According to PBEsol, MgTlO6I [#149] has a shear modulus (Hill average) of 48.46 GPa, a Young's modulus (Hill average) of 128.3 GPa, an elastic constant C11 of 216.1 GPa, an elastic constant C12 of 98.77 GPa, an elastic constant C13 of 78.90 GPa and an elastic constant C33 of 161.3 GPa.
At the optB86b-vdW level, ScAlN2 [#115] shows a shear modulus (Hill average) of 58.53 GPa, a Young's modulus (Hill average) of 157.2 GPa, an energy of mixing from AlN and ScN in the F-43m structure of 103.8 meV/atom, a Poisson's ratio (Hill average) of 0.343, a longitudinal speed of sound in a polycrystal of 8.560 km/s and a transverse speed of sound in a polycrystal of 4.188 km/s.
According to MACE-MPA-0 (machine-learned potential), Sc3In2Al2N7 [#166] has a shear modulus (Hill average) of 124.8 GPa, a Young's modulus (Hill average) of 310.7 GPa, an elastic constant C11 of 381.6 GPa, an elastic constant C12 of 135.0 GPa, an elastic constant C13 of 91.24 GPa and an elastic constant C33 of 424.9 GPa.
At the PET-MAD-S 1.6 (machine-learned potential) level, MgCdS2 [Cm] shows a shear modulus (Hill average) of 18.10 GPa, a Young's modulus (Hill average) of 49.30 GPa, a Poisson's ratio (Hill average) of 0.362, a longitudinal speed of sound in a polycrystal of 4.902 km/s, a transverse speed of sound in a polycrystal of 2.281 km/s and an elastic Debye temperature of 265.2 K.
At the SevenNet-0 (machine-learned potential) level, Ni9Ag2AuC3 [#164] shows a shear modulus (Hill average) of 31.75 GPa, a Young's modulus (Hill average) of 89.92 GPa, a highest zone-centre vibration of the computed cell of 526.7 cm⁻¹, an energy of mixing from Ni3AuC and Ni3AgC in the Pm-3m structure of -0.926 meV/atom, a Poisson's ratio (Hill average) of 0.416 and a longitudinal speed of sound in a polycrystal of 4.810 km/s.
At the PET-OMAD-S (machine-learned potential) level, Na2HgSnSe4 [#82] shows a shear modulus (Hill average) of 5.34 GPa, a Young's modulus (Hill average) of 14.92 GPa, an elastic constant C11 of 40.57 GPa, an elastic constant C12 of 24.47 GPa, an elastic constant C13 of 23.59 GPa and an elastic constant C33 of 21.27 GPa.
According to SevenNet-0 (machine-learned potential), Sr4CdCuP2As2 [Cm] has a shear modulus (Hill average) of 18.55 GPa, a Young's modulus (Hill average) of 48.43 GPa, a highest zone-centre vibration of the computed cell of 250.9 cm⁻¹, an energy of mixing from Sr2CuPAs and Sr2CdPAs in the Cmc21 structure of -0.325 meV/atom, a Poisson's ratio (Hill average) of 0.305 and a longitudinal speed of sound in a polycrystal of 3.876 km/s.
According to rVV10, MoBr4 [#12] has a shear modulus (Hill average) of 10.87 GPa, a Young's modulus (Hill average) of 28.20 GPa, a largest spin moment on one atom of 0.753 μB and a Poisson's ratio (Hill average) of 0.297.
According to PET-MAD-S 1.6 (machine-learned potential), HfZrSn2S8 [#119] (remark: doubtful: the cell is unstable against strain in DFT) has a shear modulus (Hill average) of 19.11 GPa, a Young's modulus (Hill average) of 53.27 GPa, an elastic constant C11 of 129.6 GPa, an elastic constant C12 of 39.09 GPa, an elastic constant C13 of 58.27 GPa and an elastic constant C33 of 212.2 GPa.
At the SevenNet-l3i5 (machine-learned potential) level, CrMo5Ge2 [#115] shows a shear modulus (Hill average) of 63.59 GPa, a Young's modulus (Hill average) of 173.1 GPa, a highest zone-centre vibration of the computed cell of 287.5 cm⁻¹, an energy of mixing from Cr3Ge and Mo3Ge in the Pm-3n structure of 42.46 meV/atom, a Poisson's ratio (Hill average) of 0.361 and a longitudinal speed of sound in a polycrystal of 5.556 km/s.
At the PET-OMat-S (machine-learned potential) level, BaCaLa [#129] shows a shear modulus (Hill average) of 8.04 GPa, a Young's modulus (Hill average) of 20.45 GPa, an elastic constant C11 of 31.74 GPa, an elastic constant C12 of 0.95 GPa, an elastic constant C13 of 12.01 GPa and an elastic constant C33 of 21.41 GPa.
At the PET-MAD-S 1.6 (machine-learned potential) level, CuAg3In4Te8 [#160] shows a shear modulus (Hill average) of 11.77 GPa, a Young's modulus (Hill average) of 32.03 GPa, an elastic constant C11 of 64.20 GPa, an elastic constant C12 of 36.58 GPa, an elastic constant C13 of 21.84 GPa and an elastic constant C33 of 60.19 GPa.
According to PET-OMat-S (machine-learned potential), Rh7In3 [#12] has a shear modulus (Hill average) of 68.34 GPa, a Young's modulus (Hill average) of 181.2 GPa, a Poisson's ratio (Hill average) of 0.326, a longitudinal speed of sound in a polycrystal of 4.867 km/s, a transverse speed of sound in a polycrystal of 2.476 km/s and an elastic Debye temperature of 328.8 K.
At the PET-OMAD-S (machine-learned potential) level, Ag3AlGa2S6 [#157] shows a shear modulus (Hill average) of 26.40 GPa, a Young's modulus (Hill average) of 71.56 GPa, a highest zone-centre vibration of the computed cell of 394.1 cm⁻¹, an energy of mixing from AgAlS2 and AgGaS2 in the P3m1 structure of 0.270 meV/atom, a Poisson's ratio (Hill average) of 0.355 and a longitudinal speed of sound in a polycrystal of 4.761 km/s.
According to MACE-MPA-0 (machine-learned potential), Fe5Ni7 [C2/m] has a shear modulus (Hill average) of 79.17 GPa, a Young's modulus (Hill average) of 207.2 GPa, a Poisson's ratio (Hill average) of 0.308, a longitudinal speed of sound in a polycrystal of 5.842 km/s, a transverse speed of sound in a polycrystal of 3.074 km/s and an elastic Debye temperature of 454.8 K.
At the SevenNet-l3i5 (machine-learned potential) level, RbKAg2Cl6 [#2] (remark: doubtful: it relaxed to a cell whose proportions differ from the given one's by over 8%) shows a shear modulus (Hill average) of 6.16 GPa, a Young's modulus (Hill average) of 15.58 GPa, a highest zone-centre vibration of the computed cell of 286.4 cm⁻¹, an energy of mixing from KAgCl3 and RbAgCl3 in the C2/c structure of -0.101 meV/atom, a Poisson's ratio (Hill average) of 0.264 and a longitudinal speed of sound in a polycrystal of 2.648 km/s.